First-principles data

Compound & Case & Method & Remark & Average length of the stretching bonds [Å] \\
\hline
amorphous SiO2 slab bearing 4.1 OH per square nanometer of surface & band of the antisymmetric Si-O stretch of O bonded to two Si (one mode per cell) at the reacting site after the step O-H* + SiMe3Cl → O-SiMe3* + HCl, cell area 1.5 nm² & rev-vdW-DF2 & one small patch, and a learned potential made the glass; the product may have lower forms & 1.627 \\